DFT results

Co2AgAl2 (I4/mmm) by BEEF-vdW -> net spin moment 0.5 μB/atom
rhombohedral Co₂Pd₃ (R-3m, rhombohedral), (10-11) surface plane, 9.2 Å thick by r²SCAN -> net spin moment 1.0 μB/atom
tetragonal Pd₃MnS₄ (P4₂/m, tetragonal) by BEEF-vdW -> net spin moment 0.5 μB/atom
monoclinic AgSnMnTe₃ (P2₁/m, monoclinic), (001) surface plane, 9.3 Å thick by GGA-PBEsol -> net spin moment 0.7 μB/atom
tetragonal FeCo₃ (I4/mmm, tetragonal), (100) surface plane, 7.0 Å thick by r²SCAN -> net spin moment 2.1 μB/atom
tetragonal Ni₃Fe (P4/nmm, tetragonal), (100) surface plane, 6.1 Å thick by SOGGA -> net spin moment 1.2 μB/atom
FePt₂, thin film exposing the (10-10) face, thickness of about 13 Å, with substitution of the outermost Fe by Cr by GGA-PBEsol -> net spin moment 1.2 μB/atom
GeCr2VSe4S2 (P1) by HSE -> net spin moment 0.7 μB/atom
tetragonal Nb₂Fe (I4/mmm, tetragonal), (100) surface plane, 6.2 Å thick by N12 -> net spin moment 0.4 μB/atom
tetragonal BaLaNiRuO₆ (I-4, tetragonal) by r²SCAN -> net spin moment 0.5 μB/atom
tetragonal ScHfCo₂ (P4/mmm, tetragonal), (110) surface plane, 8.8 Å thick by LDA -> net spin moment 0.0 μB/atom
MgVN2 (R-3m), (10-10) surface, 5.8 Å film by mBEEF -> net spin moment 0.2 μB/atom